First-principles data

When HfTaC2 in R-3m is calculated with r2SCAN, the average volume per atom is 12 Å3/atom.
We ran r²SCAN+rVV10 on cubic ZnTe (100) on a hexagonal SrAgP (10-10) substrate and found that its interfacial work of separation is 1.28 J/m2, its minimum atom–atom distance between film and substrate is 2.32 Å and its interfacial dipole is 1.54 eV.
When the junction between ZnCdTe (Zn fraction 0.875) and Al0.8125Ga0.1875P0.25Sb0.75, (110) orientation, at the in-plane lattice constant of Al0.125Ga0.875Sb is calculated with HSE06 + spin-orbit coupling (remark: this method failed a lab check: barrier for electrons), the conduction band discontinuity ΔE_c (positive if higher in Al0.8125Ga0.1875P0.25Sb0.75) is -0.204 eV.
When tetragonal Sn (101) on a monoclinic NbAs2 (10-1) substrate is calculated with r²SCAN+rVV10, the interfacial work of separation is 1.06 J/m2, the minimum atom–atom distance between film and substrate is 2.70 Å and the contact potential difference Φ(Sn) − Φ(NbAs2) is -1.03 eV.
When P63/mmc Mg(10-10) on Pbca HfO2(011), fit 4 is calculated with r²SCAN+rVV10, the minimum atom–atom distance between film and substrate is 2.02 Å and the interfacial dipole is 0.904 eV.
We ran r2SCAN on InAlP2 (110) contacted by Pd2Si and found that its γ_int is 0.996 J/m2.
We ran r²SCAN+rVV10 with HSE06 band edges on a cubic SrTiO3 (100)/tetragonal SnO2 (100) junction, fit 2 and found that its valence band discontinuity ΔE_v (positive if higher in SrTiO3) is 0.969 eV and its conduction band discontinuity ΔE_c (positive if higher in SrTiO3) is 1.45 eV. Experiment gives the interface of SnO2 with SrTiO3 a valence band offset of 0.85 eV (SrTiO3's edge is the higher).
When trigonal SrSb2O6 (11-20) on a hexagonal MoTe2 (0001) substrate is calculated with r²SCAN+rVV10, the interfacial work of separation is 0.357 J/m2, the minimum atom–atom distance between film and substrate is 3.08 Å and the interfacial dipole is 0.303 eV.
We ran r²SCAN+rVV10 with HSE06 band edges on a rhombohedral RbTmS2 (0001)/rhombohedral Bi2Se3 (0001) junction (remark: 4f levels left out) and found that its valence band discontinuity ΔE_v (positive if higher in RbTmS2) is 0.864 eV and its conduction band discontinuity ΔE_c (positive if higher in RbTmS2) is 3.83 eV.
We ran r²SCAN+rVV10 on I4/mmm Ba2ZnN2(101) on R-3m CaGa2As2(11-20) and found that its interfacial work of separation is 0.934 J/m2, its minimum atom–atom distance between film and substrate is 2.22 Å and its interfacial dipole is -1.97 eV.
We ran r²SCAN+rVV10 on the Ir (001)–tetragonal zirconia-structured ZrO2 (101) interface and found that its interfacial separation is 1.56 Å.
We ran r2SCAN on intermetallic MnCoGa in #164 and found that its magnetic moment is 0.0 Bohr magnetons per atom.